compound, space group, system, theory, remark, result
*Al(CH₃)₃ + *RhCl(PF₃)₂ → *Al(CH₃)₃Cl + *Rh(PF₃)₂ on the mixed Al/Rh-terminated RhAl(110) surface, -, -, harmonic transition-state theory on r2SCAN+rVV10//rev-vdW-DF2, "the same calculation in rev-vdW-DF2 missed its lab check on barriers; only an estimate, as no saddle converged", "200 °C forward rate constant per site at unit coverages, log10(k/s⁻¹) 10.8; 300 °C forward rate constant per site at unit coverages, log10(k/s⁻¹) 10.9; 400 °C forward rate constant per site at unit coverages, log10(k/s⁻¹) 10.9"
interstitial O in amorphous In-Ga oxide (In:Ga = 1:1), -, "at a site where it rests at charge 0 as a peroxide ion, with O bonded to Ga at 2.00 Å, In at 2.16 Å, and O bonded to In at 2.22 Å, In at 2.34 Å, In at 2.53 Å, Fermi level at the conduction band minimum, against ½O2", HSE06 (relaxed in HSE06), "a learned potential made the glass; not checked against measurements, and a related check on crystals missed; one site in one model", energy of formation for charge state 0 1.07 eV; energy of formation for charge state -1 0.57 eV; energy of formation for charge state -2 -0.79 eV
"SiI₄ at the mono-H-terminated Si(111) surface, one H per topmost Si", -, "coverage 0.87 per nm², intact", r2SCAN+rVV10, -, "total Bader charge summed over the adsorbate atoms, net of nuclear charge 0.02 e; E_vac(after adsorption) − E_vac(before adsorption) -0.04 eV"
Au_6 cluster adsorbed on Pt(111), -, lowest flat-lying form, r2SCAN+rVV10, the program warned about an electronic state, "min. d(Au–Au), intracluster 2.76 Å; distance to the nearest surface Pt atom 2.70 Å; net Bader charge of the cluster 0.03 e; sum of the Hirshfeld spin moments of the cluster atoms 0.0 Bohr magnetons; cluster–substrate binding energy excluding the relaxation of the detached cluster (positive = bound) 9.68 eV"
rocksalt MgO, -, C atom occupying a Mg lattice site (CMg), DD-RSH-CAM, -, "nearest-neighbour C–O distance, charge state +2 1.27 Å; C displacement from the ideal lattice site, charge state +2 0.99 Å; nearest-neighbour C–O distance, charge state +1 1.38 Å; C displacement from the ideal lattice site, charge state +1 0.76 Å; nearest-neighbour C–O distance, charge state 0 1.19 Å; C displacement from the ideal lattice site, charge state 0 0.49 Å"
Al₉Ni₂Sr, P6/mmm, r2SCAN structure, PBEsol + Boltzmann transport with a constant mean free path, the same calculation in r2SCAN missed its lab check; the mean Hall coefficient's sign depends on the scattering that is assumed, ordinary Hall coefficient for B ∥ a and ωcτ ≪ 1 at 295 K (RH < 0 for electrons) -1.22 ×10⁻¹⁰ m³/C; initial slope dρ_H/dB of the ordinary Hall resistivity at 295 K for B ∥ c (negative if electron-like) -1.30 ×10⁻¹⁰ m³/C; directional mean of the ordinary Hall coefficient for ωcτ ≪ 1 at 295 K (RH < 0 for electrons) -1.25 ×10⁻¹⁰ m³/C
isolated Ru adatom on Cu(111) with 25% Ag in the top layer, -, -, r2SCAN+rVV10, the added element's arrangement is assumed, shortest distance to an Cu atom at the most stable adsorption site 2.45 Å; zad − z_top(clean) at the lowest-energy site 1.46 Å; Bader charge in the ground-state adsorption site 0.06 e; unsigned Hirshfeld spin moment of the adatom in its ground-state adsorption site 2.46 Bohr magnetons
a free-standing (-101) film of 5 cation layers cut from monoclinic (P21/c) HfO2, -, bare, one-shot HSE06 on r2SCAN+rVV10 orbitals and geometries, not checked against measurements, E_surf (mean of both faces) 1.47 J m⁻²; excess energy over the monoclinic bulk crystal (space group P21/c) 636.5 meV per cation
an isolated pair of neutral Rb and Tl atoms, -, "lowest electronic state found, relative to the separate atoms", scalar-relativistic CCSD(T), "not checked against measurements; lacks spin-orbit coupling, which matters here", interatomic potential at 1.8 Å 14.17 eV; interatomic potential at 2 Å 7.408 eV; interatomic potential at 2.2 Å 3.838 eV; interatomic potential at 2.4 Å 1.918 eV; interatomic potential at 2.6 Å 0.901 eV; interatomic potential at 2.8 Å 0.394 eV
one Cl atom replacing one O atom in amorphous In-Ga-Zn oxide (In:Ga:Zn atomic ratio 2:1:2), -, "at an O site originally bonded to Zn at 1.98 Å, In at 2.08 Å, In at 2.09 Å, Fermi level at the conduction band minimum, against ½Cl2 and ½O2", DD-PBE0, a learned potential made the glass; not checked against measurements; one site in one model, energy of formation for charge state +1 1.55 eV
O vacancy with added N near the amorphous SiO₂/amorphous InGaZnO₄ interface (model 2), -, 1.2 Å into the amorphous InGaZnO4 from interface 1, HISS, one site in one model; not checked against measurements, "energy released on binding a free N atom, with the defect in charge state +1 both before and after 4.22 eV; energy released on binding a free N atom, with the defect in charge state 0 both before and after 4.42 eV; energy gain on capture of a free N atom (positive if bound), Fermi level at the a-InGaZnO₄ conduction band minimum 4.42 eV"
Sr-site-substituted SrTiO₃ in the perovskite structure (4 Ba per 8 f.u.), -, "one quasi-random cell, (111) film at +2% biaxial strain, space group Cc, pseudocubic axes a ≤ b ≤ c", LDA, the same calculation in PBEsol on the r2SCAN+rVV10 structure missed its lab check; for one orientation of the dopants, optical dielectric constant ε_opt (E ∥ a) 6.05; high-frequency dielectric constant along b 6.05; high-frequency dielectric constant along c 5.96